{"compound": "trigonal Ba₅V₅O₁₄", "space_group": "P3̄m1", "system": "Ta atom occupying a vanadium lattice site (Ta_{V}) (site 2 of 3), on 1 of 5 sublattice sites", "method": "GGA-PBEsol", "substitution energy [eV]": 0.1}
{"compound": "monoclinic calcium monoaluminate (CaAl₂O₄)", "space_group": "P2₁/m", "system": "P atom occupying an O lattice site (PO) (site 2 of 4), 12.5% P doping", "method": "HSE", "remark": "doubtful", "net spin moment of the cell [μB]": 0.333, "largest spin moment on one atom [μB]": 0.115}
{"compound": "Cu3Au-type Pt₃In (111) surface", "system": "slab thickness = 11.5 Å", "method": "HSE", "work function [eV]": 4.9}
{"compound": "trigonal HfZrSe₃Te", "space_group": "P3̄m1", "system": "P atom occupying a Se lattice site (PSe) (site 1 of 3), on 1 of 18 sublattice sites", "method": "rVV10", "density of states within about 0.4 eV of the Fermi level [states/eV per atom]": 0.231}
{"compound": "hexagonal Sc₆ZnTe₂", "space_group": "P6̄2m", "system": "Hf atom occupying a Sc lattice site (HfSc) (12-fold site), on 1 of 18 sublattice sites", "method": "r2SCAN+SOC", "density of states within about 0.4 eV of the Fermi level [states/eV per atom]": 0.976}
{"compound": "tetragonal Sc₃SnO (101) surface", "space_group": "P4/mbm", "system": "slab thickness = 12.7 Å", "method": "HSE", "work function [eV]": 2.9}
{"compound": "Ca₂Pd₂In₃", "system": "(110)-oriented film, thickness ≈ 8 Å, indices referred to the ordered cell", "method": "BEEF-vdW", "work function [eV]": 3.4}
{"compound": "monoclinic HfAu₄Hg", "space_group": "C2/m", "method": "HSE", "energy of formation [eV/atom]": -0.3}